* amorphous InGaZnO₄ generated with a cooling rate of 3 K/ps, O atom (bonded to 2 In, 1 Ga and 1 Zn; 2.86 Å from the defect) at interstitial H (charge -1; as H on metal; nearest metals In at 1.9 Å, In at 2.0 Å, Ga at 2.7 Å, Ga at 2.8 Å and Zn at 3.0 Å): r2SCAN (remark: such values missed their lab check; a learned potential made the glass; usually not the lowest form at this charge) C_Q(¹⁷O) 1.80 MHz, quadrupole asymmetry parameter η 0.61